Simulation summary

monoclinic hafnium oxide (P2₁/c, no. 14), pair made of the N interstitial and a substitutional Ti impurity at the Hf site (Nᵢ–Ti(Hf)), charge +2, spin 1/2, about C1 symmetry, nucleus: Hf with 7 O at 2.03 to 2.43 Å, 3.23 Å from the atom with the most spin by r2SCAN on HSE06 geometries (remark: the isotropic part lacks core polarization) -> isotropic hyperfine coupling constant of ¹⁷⁷Hf 14.3 MHz, ¹⁷⁷Hf anisotropic hyperfine parameter b (A∥ = a + 2b) 1.33 MHz